Simulation summary

At the DFT (r2SCAN) level, Ti4Ag9C3 (R-3m) shows a phonon-limited resistivity at 300 K along the best direction of 6.74 μΩ cm, a ratio of the highest to the lowest resistivity by direction of 4.04, a phonon-limited resistivity at 77 K by Ziman's formula in r2SCAN of 1.33 μΩ cm, a rise of the phonon-limited resistivity with temperature at 300 K in r2SCAN of 0.399 % per K, a Drude lifetime of the electrons at 300 K in r2SCAN of 24.4 fs and a plasma energy in r2SCAN of 4.72 eV.